DFT results

| Compound | Symmetry | System | Method | Average volume per atom [Å^3/atom] |
|---|---|---|---|---|
| YScInGaN4 | Pm | - | DFT-PBEsol | 15 |
| ordered In$_{0.5}$Ga$_{0.5}$S$_{0.5}$Te$_{0.5}$ | #164 | biaxial ε$_∥$ = -1.5%, (0001) plane | DFT (LDA) | 26 |
| BiSbTe2I2 | Pm | - | r²SCAN+D3(BJ) | 38 |
| ordered PbMgSe$_{0.5}$S$_{0.5}$Te | #6 | - | PET-MAD-S 1.6 (machine-learned potential) | 27 |